Computed values

β-Si₃N₄(0001) surface terminated with 6.0 Si-H and 6.0 NH groups per nm², reaction N-H* + SiMe3(NMe2) → N-SiMe3* + HNMe2 (SiMe3(NMe2) = (dimethylamino)trimethylsilane), 1.50 nm² surface unit cell by rev-vdW-DF2//r2SCAN+rVV10 (remark: r2SCAN+rVV10 missed its lab check on barriers) → activation energy from the adsorbed state 2.07 eV, ΔE‡ relative to the separated reactants 1.54 eV
CuCl₂(001), ligand transfer Cl* + Al(CH3)3 → CH3* + AlCl(CH3)2, which hands CH3 to a top Cu atom (originally bonded to 4 Cl), surface unit cell of 1.67 nm² by rev-vdW-DF2//r2SCAN+rVV10 (remark: r2SCAN+rVV10 missed its lab check on barriers; a higher saddle may lie on the way; a lower magnetic state may exist; a lower path may exist; a spin crossing wasn't calculated; its electronic state is in doubt) → activation barrier relative to the adsorbed state 0.60 eV, saddle-point energy relative to the separated reactants 0.06 eV, reverse barrier from the adsorbed products 1.00 eV, overall barrier including desorption (largest rise from any state to a later one) 0.60 eV
W(110) with 3.5×10¹⁴ cm⁻² I adsorbed on the terrace, etch step *WI3 + *I → WI4(g) (the W is an adatom, and takes I from the terrace), surface unit cell of 1.13 nm² by rev-vdW-DF2//r2SCAN+rVV10 (remark: not checked against measurements; other bonds change too) → energy barrier 0.30 eV, reverse barrier from the adsorbed products 0.04 eV
α-cristobalite SiO2(101) with 4.9 single silanols per nm², etch step (*O)3SiH + HF(g) → (*O)3SiF + H2(g) (HF replacing H), 1.63 nm² cell by rev-vdW-DF2//r2SCAN+rVV10 (remark: r2SCAN+rVV10 missed its lab check on barriers) → activation barrier relative to the adsorbed reactants 1.73 eV, saddle-point energy relative to the separated-reactant asymptote 1.08 eV, reverse barrier from the adsorbed products 2.47 eV
Si(001) 2×1 surface, H-terminated away from the reaction site, with one C atom in the nearest top-layer site of the same kind not bonded to the reaction site, reaction Ge2H6(g) → GeH3* + GeH3* (dissociative adsorption) at the two atoms of one dimer (bare Si and bare Si), surface cell area 2.36 nm² by HSE06-D3(BJ)//r2SCAN+rVV10 with a ωB97M-V cluster correction (remark: r2SCAN+rVV10 missed its lab check on barriers; a lower path may exist) → activation barrier relative to the adsorbed state 0.78 eV, ΔETS with reactants at infinite separation as reference 0.21 eV, Ea,overall (largest energy increase from any state to a later one) 0.78 eV
OH/H-terminated Si(100)-(2×1) (one of each per dimer, all OH on the same side of the dimer row), reaction O-H* + SiH2Cl2 → O-SiH2Cl* + HCl (first ligand exchange), 1.18 nm² surface cell by HSE06-D3(BJ)//r2SCAN+rVV10 (remark: r2SCAN+rVV10 missed its lab check on barriers) → energy barrier relative to the adsorbed reactants 0.48 eV, saddle-point energy relative to the reactant asymptote -0.08 eV, reverse barrier from the adsorbed products 0.62 eV, overall energy barrier including desorption (largest rise from any state to a subsequent one) 0.48 eV
clean (001) surface of C54-type TiSi₂, reaction Ru(EtCp)(NC4H4) → C11H12NRu* + H* (by C-H scission; Ru(EtCp)(NC4H4) = (ethylcyclopentadienyl)(pyrrolyl)ruthenium), 1.57 nm² surface unit cell by RPBE//r2SCAN+rVV10 (remark: r2SCAN+rVV10 missed its lab check on barriers; its electronic state is in doubt; the adsorbed molecule has a nearly broken bond; the slab has a lower form) → activation energy from the adsorbed state 1.04 eV
amorphous HfO₂ with 6.7 OH per 100 Å² of surface, reaction [C4H10O3P]H* + Hf(OtBu)4 → [C4H10O3P]Hf(OtBu)3* + tBuOH (Hf(OtBu)4 = tetrakis(tert-butoxo)hafnium) at a full inhibitor layer of butylphosphonic acid (bound by BuPO3H2 + OH* → PC4H10O3* + H2O; 3.3 per nm²), 1.19 nm² surface unit cell by optB88-vdW//r2SCAN+rVV10 (remark: not checked against measurements; crowded by its periodic images; one patch of a glass that a learned potential made) → activation energy from the adsorbed state 1.36 eV